Crystal & Space group & Theory & Volume [A^3/atom] \\
\hline
CuIn2PSe2 & I-4m2 & SCAN+rVV10 & 24.5 \\
Ti₂IrAl₃ & R3̄m & PBEsol & 15.2 \\